First-principles data

We ran r²SCAN+rVV10 on LiSc(SO4)2 (space group P-4) and found that its E_form is -2.08 eV per atom. We ran DFT (r2SCAN) on Zr2SeS2 (space group C2/m) and found that its E_form is -1.73 eV per atom. When RuSb (space group P6/mmm) is calculated with DFT (r2SCAN) (remark: the magnetic order is undecided), the net magnetic moment μ is 0.06 μB/atom. When TlSbO3 (space group R-3) is calculated with optB86b-vdW, the mass per unit volume is 6.97 g/cm³ and the energy above the convex hull of competing phases is -83 meV atom⁻¹. We ran r²SCAN+rVV10 on InCu3Cs2S4 (space group C222) and found that its mass per unit volume is 5.13 g/cm³ and its cohesive energy is 3.69 eV per atom. We ran DFT (r2SCAN) on LiPdF2 (space group R-3m) and found that its ρph(300 K) along the best-conducting direction (r2SCAN) is 6.14 μΩ cm, its maximum-to-minimum directional resistivity ratio from the r²SCAN functional is 78.14, its r2SCAN electron-phonon resistivity at 77 K in the Ziman approximation is 1.38 μΩ cm, its r2SCAN phonon-limited TCR at 300 K is 0.389 % per K, its r2SCAN Drude scattering time τ at 300 K is 38.8 fs and its plasma energy ħω_p (r2SCAN) is 3.71 eV. We ran r²SCAN+rVV10 on Cs5AuBi2 (space group R-3m) and found that its net magnetic moment μ is 0.00 μB/atom. We ran PBEsol+DMFT at 600 K with a fixed double counting, paramagnetic on CsCo2As2 (space group I4/mmm) (double counting: fixed, kelvin: 600) and found that its gap in the paramagnetic DMFT spectral function is 0.0 eV, its m*/m_DFT from DMFT is 1.3, its DMFT-calculated electronic heat capacity coefficient per f.u. is 6.9 mJ/(mol K²), its maximum single-axis long-lived local moment of the paramagnetic phase from DMFT is 0.1 μB and its maximum instantaneous local moment along a single axis (DMFT) is 1.44 μB. We ran DFT-PBEsol on Al3ZnPd4 (space group R-3m) and found that its net magnetic moment μ is 0.00 μB/atom. When HfC2N4 (space group P2/m) is calculated with r²SCAN+D4, the E_form is -0.54 eV per atom. When MoTiS5 (space group Pmn21) is calculated with rev-vdW-DF2, the net magnetic moment μ is 0.00 μB/atom. When K7Sr2P (space group P-3m1) is calculated with r²SCAN, for the best-conducting or the mean polarisation, the lowest plasmon energy (best-conducting or mean polarization) is 2.52 eV. When BeBa3O3Te (space group P63/mmc) is calculated with an independent-particle absorption spectrum (r²SCAN, shifted to HSE06's gap), the optical anisotropy Δn (589 nm) is 0.081, the 589 nm refractive index is 2.06 and the calculated absorption onset relative to the band gap is 0.10 eV. We ran DFT-PBEsol on Zr5Cu2Te12 (space group P-3m1) and found that its calculated VBM–CBM gap is 0.00 eV. When NbSeBr (space group P63mc) is calculated with optB86b-vdW, the net magnetic moment μ is 0.00 μB/atom. We ran DFT (r2SCAN) on Cd2CsAs4 (space group I4/mmm) and found that its maximum phonon frequency ω_max at the Gamma point (no NAC) is 230 cm⁻¹, its minimum optical vibrational frequency is 26 cm⁻¹ and its Cs vibrational wavenumber (in phase with its own images) is 40 cm⁻¹. We ran DFT (r2SCAN) on Li5NaAs2 (space group P4/mmm) and found that its mass per unit volume is 2.81 g/cm³, its energy above the convex hull of competing phases is 33 meV atom⁻¹ and its cohesive energy is 2.58 eV per atom. When RuFeNbLu (space group F-43m) is calculated with DFT (r2SCAN), the volume is 16.4 A^3/atom. When PbBa (space group Cmcm) is calculated with r²SCAN+rVV10, the mass per unit volume is 7.01 g/cm³, the energy above the convex hull of competing phases is -48 meV atom⁻¹, the cohesive energy is 3.45 eV per atom and the DOS at EF is 0.28 per eV per atom. When Ti2NH2 (space group P-3m1) (element: Ti) is calculated with DFT (r2SCAN), the mean Ti 2p3/2 core-level shift due to screening is -0.07 eV. When CdHgI4 (space group C2/m) is calculated with HSE06+D3, the calculated VBM–CBM gap is 1.91 eV. In the lab, SiO2 (α-tridymite) shows a formation enthalpy of -909.06 kJ/mol (298 K). When β-cristobalite SiO2 (space group I-42d) is calculated with DFT (r2SCAN), the E_form is -3.06 eV per atom. We ran PBE0 on CaBaNH (space group R3m) and found that its calculated VBM–CBM gap is 3.47 eV. When Sn3Ba (space group Pm-3m) (wavelength: 532, thickness: 10) is calculated with PBE, from the optical spectrum, the intraband plasma energy ħω_p is 4.28 eV. When PbF2 (space group P-3m1) is calculated with r²SCAN+rVV10, the minimum optical phonon frequency at q = 0 is 81 cm⁻¹, the highest zone-centre phonon wavenumber with the longitudinal-optical (LO) correction is 361 cm⁻¹ and the smallest eigenvalue of the total (electronic + ionic) static dielectric tensor is 11.28. We ran DFT (r2SCAN) on NaLi2N3O9 (space group C2/c) and found that its mass per unit volume is 2.37 g/cm³, its energy above the convex hull of competing phases is 11 meV atom⁻¹ and its cohesive energy is 3.95 eV per atom. We ran DFT (r2SCAN) on IrThP (space group P63/mmc) and found that its net magnetic moment μ is 0.00 μB/atom. We ran r²SCAN+rVV10 on MoTc4 (space group P-3m1) and found that its mass per unit volume is 11.17 g/cm³, its energy above the convex hull of competing phases is 93 meV atom⁻¹, its cohesive energy is 6.40 eV per atom and its DOS at EF is 0.81 per eV per atom. We ran r²SCAN+rVV10 on RhGeSi2As3 (space group P1) and found that its minimum optical phonon frequency at q = 0 is 124 cm⁻¹ and its highest zone-centre phonon wavenumber with the longitudinal-optical (LO) correction is 436 cm⁻¹. When CdPdMg (space group I4mm) is calculated with DFT (r2SCAN), the volume is 17.6 A^3/atom. We ran DFT (r2SCAN) on Zr2MoAu (space group P4/mmm) and found that its volume is 19.2 A^3/atom. We ran r²SCAN+rVV10 on Th2Sb2TeSe (space group P4mm) and found that its volume is 28.4 A^3/atom.